At the r²SCAN+U level, AgF6NiRb in F-43m, #216 shows a theoretical density of 4.54 g cm⁻³ and an E_compound − E_competing phases of 64 meV/atom.

At the HSEsol level, CdNaRbTe2 in Cccm, #66 shows a volume of 35.0 Å^3/atom.

According to r²SCAN+U, KV2F6 in P4/mmm has a maximum magnetic moment on an individual atom of 1.86 μB, a spontaneous magnetization of 0.00 T and a FM stabilisation energy against the most favourable competing order of -12 meV per magnetic atom.

According to r²SCAN+rVV10, CuIn5S4Se4 in F-43m, #216 has a net magnetization of 0.00 μB/atom.

According to r²SCAN+U, O10Sc2V7 in P-1, #2 (remark: the magnetic order is undecided) has a maximum magnetic moment on an individual atom of 2.19 μB, a spontaneous magnetization of 0.17 T and a FM stabilisation energy against the most favourable competing order of -254.9 meV per magnetic atom.

According to r²SCAN+U, CoKO2 in I-4, #82 has a ΔHf of -1.41 eV per atom.

According to r²SCAN with independent particles and HSE06's gap, where absorption reaches 1 per μm, Li2N2Th in P-3m1, #164 (gap: HSE06, wavelength: 589, thickness: 500) (remark: by direct transitions alone, 0.31 eV above the indirect gap) has an absorption onset (α = 1 μm⁻¹) of 3.58 eV.

According to DFT-r2SCAN, Fe12N4Zn in Im-3, #204 has a theoretical density of 7.10 g cm⁻³, an E_compound − E_competing phases of 73 meV/atom, a cohesive energy per atom of 4.52 eV per atom and a density of states at the Fermi energy of 0.31 per eV per atom.

According to PET-OMat, MnPtRhZn in P4mm, #99 (temperature: 1200) has a difference between the highest and lowest coefficients of linear thermal expansion along the lattice axes over 300–1200 K, from molecular dynamics with a universal machine-learning interatomic potential of 5.0 10⁻⁶/K.

At the DFT-HSE06 level, NaPSr in P-62m, #189 shows a calculated minimum direct band gap of 2.01 eV.

According to r²SCAN+U+rVV10, Rb2MnTiBr6 in Pmma has a maximum magnetic moment on an individual atom of 4.52 μB, a spontaneous magnetization of 0.00 T and a FM stabilisation energy against the most favourable competing order of -65 meV per magnetic atom.

According to DFT-r2SCAN, RbBePO4 (rubidium beryllium phosphate) in Pna2_1, #33 has a volume of 13.2 Å^3/atom.